DFT results

| crystal | symmetry | system | functional | remark | result |
|---|---|---|---|---|---|
| amorphous oxide with a metal composition of In:Ga:Zn = 5:1:3 | - | O atom (neighbours Ga at 1.85 Å (which has 4 O), Zn at 1.97 Å (4 O), In at 2.11 Å (5 O), Zn at 2.46 Å (3 O); 3.19 Å from the defect) at an O vacancy (charge 0; the missing O was bonded to 2 In and 2 Zn; nearest metals Zn at 1.7 Å, Zn at 1.8 Å, In at 2.4 Å, In at 2.7 Å and Zn at 2.7 Å) | LAK with a full core hole on r2SCAN geometries | such values missed their lab check; a learned potential made the glass | oxygen K-edge absorption threshold shift ΔE relative to the same atom in the absence of the defect -0.40 eV; defect-induced shift of the same atom's O K-edge absorption centroid 0.01 eV |
| amorphous oxide with a metal composition of In:Ga:Zn = 5:1:6 | - | O atom (bonded to 2 In and 2 Zn at 1.95 to 2.42 Å), undefected host, quenched structure no. 3 | LAK on r2SCAN geometries | such values missed their lab check; a learned potential made the glass | ¹⁷O QCC (C_Q) 2.50 MHz |
| a Ru vacancy in a stack of amorphous Al2O3 between Ru(0001) electrodes | - | in the electrode's outer plane at interface 1, at a site bonded to 1 O + 9 Ru, 10.5×10¹³ per cm² | r²SCAN | one site in one model | shortest Ru–Ru interatomic distance across the vacancy 2.58 Å |
| an O vacancy in amorphous In-Ga-Zn oxide (In:Ga:Zn = 2:1:3) | - | 162-atom sample no. 7 | r2SCAN + transition-state theory | a learned potential made the glass; not checked against measurements | log10 D (cm²/s) at 100 °C, E$_{F}$ at the CBM, with trapping in charge state 0 -20.4; log10 D (cm²/s) at 200 °C, E$_{F}$ at the CBM, with trapping in charge state 0 -16.2; log10 D (cm²/s) at 300 °C, E$_{F}$ at the CBM, with trapping in charge state 0 -13.4; log10 D (cm²/s) at 400 °C, E$_{F}$ at the CBM, with trapping in charge state 0 -11.4 |
| reduced-density amorphous InGaZnO$_{4}$ (ρ = 4.75 g cm⁻³) | - | In atom (bonded to 5 O; 2.81 Å from the defect) at interstitial H (charge -1; as a hydroxyl; nearest metals Zn at 2.4 Å, Zn at 2.4 Å, Zn at 2.5 Å, Zn at 2.5 Å and Ga at 2.6 Å) | r²SCAN | such values missed their lab check, which had only other elements; a learned potential made the glass; it may ionize in a larger cell; metals trap two of the electrons, and in HSE06 such forms are almost never as stable as charge +1; the sign means little, as η is near 1 | quadrupole coupling constant C_Q of ¹¹⁵In -138 MHz; η (EFG) 0.93 |
| diamond cubic Si | Fd-3m | Ta on Si's site, charge -1, spin 1, about Td symmetry, nucleus: Ta with 4 Si at 2.49 Å, part of the defect and with the most spin | r2SCAN on HSE06 geometries | - | local spin population from Voronoi analysis 1.125 electrons |
| gas-phase dissociative ionization e⁻ + CH2NHMe → MeN=CH2⁺ + H + 2 e⁻ | - | parent molecule: methylaminomethyl radical | r2SCAN-D4//ωB97X-D3(BJ) | not checked against measurements | thermodynamic threshold (T = 0 K) 10.38 eV |
| gas-phase dissociative electron attachment e⁻ + Sn(CH2Ph)Cl3 → Sn(CH2Ph)Cl2⁻ + Cl | - | - | PBE0-D3(BJ)//ωB97X-D3(BJ) | not checked against measurements | thermodynamic threshold (T = 0 K) 0.41 eV |
| the reaction SiH3Br* → SiH2Br* + H* on Si-terminated TaSi2(10-12) | - | - | RPBE//rev-vdW-DF2 | it probably has a faster way to split | E$_{TS}$ relative to the gas-phase reactant 1.00 eV |
| near-interface arsenic vacancy at the Al$_{2}$O$_{3}$/In$_{0.5}$Ga$_{0.5}$As(001) interface with cation termination | - | Al$_{2}$O$_{3}$ on the lower cation-terminated (001) side of In$_{0.5}$Ga$_{0.5}$As, interface 2, site 7.9 Å into the In$_{0.5}$Ga$_{0.5}$As with a coordination shell of 2 Ga and 2 In | HSE | one site in one model; one charge is only metastable; includes a wider rearrangement of the stack; this method missed its lab check; includes rebonding | E$_{T}$,vert(-2→-1) − E$_{V}$(In$_{0.5}$Ga$_{0.5}$As) 0.62 eV; relaxation energy after the vertical transition from charge -2 to -1 0.50 eV; configuration-coordinate difference ΔQ between the -1 and -2 charge states 9.8 amu^½ Å |
| (0001)-oriented β-Si$_{3}$N$_{4}$ capped with F and NH at respective areal densities of 6.0 and 6.0 per nm² | - | etch step (*N)2(*NH)SiF + HF(g) + H2O(g) → (*N)2SiF2···*NH2 + H2O(g) (HF adding across the Si-N back bond (to *NH), with H2O as the proton's relay), cell area 1.50 nm² | r2SCAN+rVV10 | charges from the smooth valence density | atoms-in-molecules charge on the reacting silicon atom in the transition structure 3.18 e; atoms-in-molecules charge on the reacting nitrogen atom in the transition structure -1.90 e; atoms-in-molecules charge on the reacting fluorine atom in the transition structure -0.85 e; atoms-in-molecules charge on the reacting oxygen atom in the transition structure -1.29 e |
| In-Ga-O in the amorphous phase (In:Ga at. ratio 2:1) | - | O atom (neighbours In at 2.11 Å (which has 5 O), In at 2.17 Å (4 O), In at 2.18 Å (6 O), In at 2.29 Å (6 O); 3.33 Å from the defect) at an O vacancy (charge +1; the missing O was bonded to 2 In and 1 Ga; nearest metals In at 1.8 Å, In at 2.1 Å, Ga at 2.6 Å, Ga at 3.2 Å and Ga at 3.4 Å) | LAK on r2SCAN geometries | a learned potential made the glass; this form is never the stable one in HSE06 | s-projected atomic spin population (PAW sphere) 0.004 electrons; on-site p spin magnetisation within the PAW radius 0.042 electrons |
| the gas-phase reaction Ag(NMe2) → Ag + NMe2 | - | - | a collision-limit estimate on ωB97M-V//PBE0-D3(BJ) | not checked against measurements | log10(k∞,max/s⁻¹) at 200 °C 3.7; log10(k∞,max/s⁻¹) at 300 °C 5.9; log10(k∞,max/s⁻¹) at 400 °C 7.4 |
| Ti | P63/mmc | P on Ti's site at the top of the slip by 1/3[-12-10] on (10-10) | PBEsol on r2SCAN geometries | not checked against measurements; the reference site may not be converged | ΔE$_{seg}$ (site adjacent to the fault plane, nearest position, negative = segregation favored) 0.449 eV; minimum segregation energy among sites near the fault, negative if attractive -0.279 eV |
| isolated system of one neutral potassium atom and one neutral copper atom | - | zero of energy at infinitely separated atoms, lowest electronic state obtained | scalar-relativistic MP2 | not checked against measurements | pair interaction energy at an interatomic distance of 1.1 Å 46.03 eV; pair interaction energy at an interatomic distance of 1.2 Å 29.25 eV; pair interaction energy at an interatomic distance of 1.3 Å 18.41 eV; pair interaction energy at an interatomic distance of 1.4 Å 11.55 eV; pair interaction energy at an interatomic distance of 1.5 Å 7.250 eV; pair interaction energy at an interatomic distance of 1.6 Å 4.542 eV |
| Si dangling bond (backed by three N) near the interface of SiO2 on Si3N4 | - | at a depth of 6.8 Å in amorphous Si$_{3}$N$_{4}$ from interface 1 | TASK | one site in one model; a nearby site is lower; a lower state of another sort isn't counted; the same calculation in HSE06 missed its lab check | disproportionation energy U_eff for 2 D^q → D^(q+1) + D^(q−1), q = 0 -0.15 eV |
| isolated system of one neutral argon atom and one neutral arsenic atom | - | zero of energy at infinitely separated atoms, lowest electronic state obtained | scalar-relativistic Hartree-Fock | not checked against measurements | pair interaction energy at an interatomic distance of 3 Å 0.380 eV; pair interaction energy at an interatomic distance of 3.25 Å 0.188 eV; pair interaction energy at an interatomic distance of 3.5 Å 0.092 eV |
| gas-phase dissociative ionization e⁻ + TaF5(PMe3) → TaF5⁺ + PMe3 + 2 e⁻ | - | - | PBE0-D3(BJ)//ωB97X-D3(BJ) | not checked against measurements | thermodynamic threshold (T = 0 K) 14.56 eV |
| splitting of surface-bound C$_{2}$H$_{2}$ into 2 surface-bound CH fragments on the (111) face of rhodium already carrying 3.0 CHC per square nanometer | - | supercell area of 1.01 nm² | r2SCAN+rVV10//rev-vdW-DF2 | not checked against measurements; the slab's lower magnetic state isn't used | energy of reaction with all species adsorbed separately -0.31 eV |
| the gas-phase dissociative electron attachment e⁻ + HfCl3(NiPr2) → HfCl3⁻ + NiPr2 | - | - | B2GP-PLYP-D3(BJ)//ωB97X-D3(BJ) | not checked against measurements | thermodynamic threshold (T = 0 K) 3.16 eV |
| the reaction Al(CH2CHCH2)(N(CH3)2)2* → Al(CH2CHCH2)(N(CH3)2)* + N(CH3)2* on Al/Rh-terminated RhAl(110) | - | - | harmonic transition-state theory on RPBE//rev-vdW-DF2 | - | 200 °C forward rate constant, log10(k/s⁻¹) 6.7; 300 °C forward rate constant, log10(k/s⁻¹) 8.0; 400 °C forward rate constant, log10(k/s⁻¹) 9.0; log10 of the backward rate constant in site⁻¹ s⁻¹ at 300 °C and unit coverages 8.1; log10 of the probability of reaction per surface impingement from the gas at 300 °C -4.8 |
| H$_{2}$ on CO-precovered Mo(110) (7.1 CO/nm²) | - | supercell area of 1.12 nm² | rev-vdW-DF2 | this method missed its lab check on clean surfaces; it may split as it lands | change in E$_{ads}$ with respect to the pristine surface (positive = less strongly bound) 0.17 eV |
| the aqueous cleavage of the Si-O bond of Si(OSiH3)2(OH)-OSiH3 (a cluster model of SiO2) by H3PO4 | - | 3 further explicit waters, etchant at 1 mol/L, associative path | ωB97M-V/SMD//B3LYP-D4 | this method missed its lab check; in ωB97M-V/SMD it lies below a neighboring minimum, so is no barrier from that side | Gibbs activation energy ΔG‡ of TS1 measured from the separate reactants (2 H transfers with formation of the Si-O bond, 25 °C) 71.1 kJ mol⁻¹ |
| bare W(110) surface | - | reaction [C2H3O2]* + Ru(tmm)(CO)3 → [C2H3O2]Ru(tmm)(CO)2* + CO (Ru(tmm)(CO)3 = tricarbonyl(trimethylenemethane)ruthenium) at a full inhibitor layer of acetic acid (bound by AcOH → C2H3O2* + ½ H2; 7.4 per nm²), less one molecule per cell,, lateral cell area 1.48 nm², under 10 Pa of gas | transition-state theory on optB88-vdW//r2SCAN+rVV10 | not checked against measurements; a lower path may exist; an unconfirmed saddle; with estimated vibrations | log10[k(250 °C)/s⁻¹] for the adsorbed precursor state reacting -9.3 |
| amorphous In-Zn oxide (In:Zn = 1:1) | - | In atom (bonded to 6 O; 3.96 Å from the defect) at an O vacancy holding one H (charge +1; as H on metal; the missing O was bonded to 1 In and 3 Zn; nearest metals Zn at 1.9 Å, In at 1.9 Å, Zn at 2.1 Å, Zn at 2.6 Å and Zn at 3.3 Å) | LAK on r2SCAN geometries | such values missed their lab check, which had only other elements; a learned potential made the glass | quadrupole coupling constant C_Q of ¹¹⁵In -167 MHz |
| the aqueous cleavage of the Si-O bond of Si(OSiH3)2(OCH3)-OSiH3 (a cluster model of SiO2) by HF | - | 3 further explicit waters, etchant at 1 mol/L, associative path | ωB97M-V/SMD//B3LYP-D4 | this method missed its lab check; in ωB97M-V/SMD it lies below a neighboring minimum, so is no barrier from that side | ΔG(separated reactants → TS2) at 25 °C (H transfer) 46.5 kJ mol⁻¹; TS3 free energy vs. free reactants (Si-O bond rupture, 25 °C) 43.9 kJ mol⁻¹ |
| the gas-phase reaction La(iPr-amd)3 → La(iPr-amd)2 + iPr-amd | - | iPr-amd: N,N'-diisopropylacetamidinato | PBE0-D3(BJ) | not checked against measurements; the functionals disagree widely | bond dissociation enthalpy at 298 K 457.1 kJ mol⁻¹; reaction entropy at a temperature of 298 K and a pressure of 1 bar 230 J/(mol K) |
| gaseous Si(tBu)Cl2⁺ | - | singlet, cation of: (tert-butyl)dichlorosilicon | ωB97X-D3(BJ) | - | E$_{ZPE}$ 3.440 eV |
| acetic acid adsorbed on amorphous SiO2 with 4.1 Si-CH3 per nm² | - | coverage 0.69 per nm², reacted: C3H7O2 (with CH3 from the surface, on Si) | r2SCAN+rVV10 | not checked against measurements; one small patch, and a learned potential made the glass; other products may be lower | reactive adsorption energy relative to the gas-phase molecule (negative = exothermic) -1.11 eV |
| the gas-phase dissociative electron attachment e⁻ + HfEtCl3 → HfCl3⁻ + C2H5 | - | - | B2GP-PLYP-D3(BJ)//ωB97X-D3(BJ) | not checked against measurements | thermodynamic threshold (T = 0 K) 1.86 eV |
| A15 Mo$_{3}$Al | Pm-3n | single-crystalline, (001) top surface, I ∥ [100], specularity parameter p = 0 at all surfaces | r2SCAN + a Boltzmann size-effect model | not checked against measurements; its bulk resistivity comes from a calculation that missed its lab check | resistivity of a 5 nm wide square wire at 295 K 60.9 μΩ-cm; resistivity of a 10 nm wide square wire at 295 K 40.1 μΩ-cm; resistivity of a 20 nm wide square wire at 295 K 30.0 μΩ-cm |
| wurtzite ZnO | P63mc | Mg on Zn's site next to a vacancy of Zn, charge -1, spin 1/2, about Cs symmetry, nucleus: O with 4 Zn at 1.96 to 1.99 Å, 3.01 Å from the atom with the most spin, mean of 2 alike | HSE | - | spin-up minus spin-down p occupation in the atom's PAW sphere 0.029 electrons |